Calculated properties

Compound	Space group	Functional	Result
intermetallic MgNb2Pd9	P4/mmm, tetragonal	r2SCAN	magnitude of the Nb quadrupole coupling constant 8.65 MHz; highest-frequency Nb NQR line 1.44 MHz
BaOsO4Br	C2/m, monoclinic	r2SCAN+rVV10	magnitude of the Br quadrupole coupling constant 104 MHz; highest-frequency Br NQR line 51.9 MHz
intermetallic Ta2NbRh9	P4/mmm, tetragonal	r2SCAN	magnitude of the Nb quadrupole coupling constant 2.48 MHz; highest-frequency Nb NQR line 0.413 MHz
barium chromium neptunium oxide (Ba2CrNpO6)	Fm-3m, cubic	r2SCAN+U	magnitude of the Cr quadrupole coupling constant 0.462 MHz; highest-frequency Cr NQR line 0.231 MHz; zz component of the O electric-field-gradient tensor in its principal axis system 3.46 ×10²¹ V/m²; EFG asymmetry parameter η at the O site 0.27; magnitude of the O quadrupole coupling constant 2.14 MHz; highest-frequency O NQR line 0.634 MHz
titanium copper indium carbide (Ti4CuInC2)	P-6m2, hexagonal	r2SCAN	magnitude of the In quadrupole coupling constant 426 MHz; highest-frequency In NQR line 71.0 MHz; zz component of the C electric-field-gradient tensor in its principal axis system 0.20 ×10²¹ V/m²; EFG asymmetry parameter η at the C site 0.00
cobalt platinum germanide (CoPtGe)	P2_1/m, monoclinic	r2SCAN	magnitude of the Ge quadrupole coupling constant 14.5 MHz; highest-frequency Ge NQR line 2.38 MHz
Sc6Ge2SbSe3	C2/m, monoclinic	r2SCAN	magnitude of the Sb quadrupole coupling constant 10.5 MHz; highest-frequency Sb NQR line 3.06 MHz
SrCuCrTe3	P21/m	r2SCAN+rVV10	magnitude of the Cu quadrupole coupling constant 8.52 MHz; highest-frequency Cu NQR line 4.61 MHz; zz component of the Cr electric-field-gradient tensor in its principal axis system -1.28 ×10²¹ V/m²; EFG asymmetry parameter η at the Cr site 0.77; magnitude of the Cr quadrupole coupling constant 4.64 MHz; highest-frequency Cr NQR line 2.53 MHz
intermetallic Ni2CuIn	Pmmn, orthorhombic	r2SCAN	magnitude of the Cu quadrupole coupling constant 3.47 MHz; highest-frequency Cu NQR line 1.87 MHz; zz component of the In electric-field-gradient tensor in its principal axis system -2.21 ×10²¹ V/m²; EFG asymmetry parameter η at the In site 0.47; magnitude of the In quadrupole coupling constant 41.2 MHz; highest-frequency In NQR line 6.75 MHz
Na6NiI8	Fm-3m	r2SCAN+U+rVV10	magnitude of the Ni quadrupole coupling constant 0.104 MHz; highest-frequency Ni NQR line 0.052 MHz
magnesium rhodium boride (Mg2Rh5B4)	Fmmm, orthorhombic	r2SCAN	magnitude of the B quadrupole coupling constant 0.984 MHz; highest-frequency B NQR line 0.546 MHz
rubidium sodium uranium chloride (Rb2NaUCl6)	P2_1/c, monoclinic	r2SCAN+U	magnitude of the Na quadrupole coupling constant 0.325 MHz; highest-frequency Na NQR line 0.175 MHz
intermetallic HfNbAl2	P4/mmm, tetragonal	r2SCAN	magnitude of the Nb quadrupole coupling constant 38.2 MHz; highest-frequency Nb NQR line 6.36 MHz; zz component of the Al electric-field-gradient tensor in its principal axis system -2.70 ×10²¹ V/m²; EFG asymmetry parameter η at the Al site 0.08; magnitude of the Al quadrupole coupling constant 9.57 MHz; highest-frequency Al NQR line 2.87 MHz
intermetallic Ba2Zn3In4Al	P-4m2, tetragonal	r2SCAN	magnitude of the Al quadrupole coupling constant 6.02 MHz; highest-frequency Al NQR line 1.81 MHz
V4SnC2As	P-6m2, hexagonal	r2SCAN	magnitude of the As quadrupole coupling constant 77.2 MHz; highest-frequency As NQR line 38.6 MHz
FrBe2(BO3)F2	R32, rhombohedral	r2SCAN	magnitude of the O quadrupole coupling constant 3.78 MHz; highest-frequency O NQR line 1.07 MHz; zz component of the F electric-field-gradient tensor in its principal axis system 5.56 ×10²¹ V/m²; EFG asymmetry parameter η at the F site 0.00
Ca2Pt2In	Immm	r2SCAN	magnitude of the In quadrupole coupling constant 432 MHz; highest-frequency In NQR line 71.2 MHz
Mn2Pd5Ge	Pbam	r2SCAN	magnitude of the Ge quadrupole coupling constant 26.1 MHz; highest-frequency Ge NQR line 4.35 MHz
intermetallic Ga3Bi	P6_3/mmc, hexagonal	r2SCAN	magnitude of the Bi quadrupole coupling constant 62.5 MHz; highest-frequency Bi NQR line 10.4 MHz
LiURuO6	P-31c	r2SCAN	magnitude of the Ru quadrupole coupling constant 9.72 MHz; highest-frequency Ru NQR line 2.91 MHz; zz component of the O electric-field-gradient tensor in its principal axis system 6.29 ×10²¹ V/m²; EFG asymmetry parameter η at the O site 0.37; magnitude of the O quadrupole coupling constant 3.89 MHz; highest-frequency O NQR line 1.14 MHz
rubidium lithium thallium selenide (RbLiTlSe2)	C2/m, monoclinic	r2SCAN+rVV10	magnitude of the Li quadrupole coupling constant 0.088 MHz; highest-frequency Li NQR line 0.046 MHz; zz component of the Tl electric-field-gradient tensor in its principal axis system 21.5 ×10²¹ V/m²; EFG asymmetry parameter η at the Tl site 0.48
intermetallic Ti4NiBi2	I4/mcm, tetragonal	r2SCAN	magnitude of the Ni quadrupole coupling constant 8.12 MHz; highest-frequency Ni NQR line 4.06 MHz; zz component of the Bi electric-field-gradient tensor in its principal axis system -4.97 ×10²¹ V/m²; EFG asymmetry parameter η at the Bi site 0.00; magnitude of the Bi quadrupole coupling constant 50.7 MHz; highest-frequency Bi NQR line 8.45 MHz
CrSi2-type niobium digermanide	-	r2SCAN	magnitude of the Ge quadrupole coupling constant 41.7 MHz; highest-frequency Ge NQR line 6.69 MHz
C12H16BN6NaS3	P-1, triclinic	r2SCAN+rVV10	magnitude of the B quadrupole coupling constant 1.60 MHz; highest-frequency B NQR line 0.802 MHz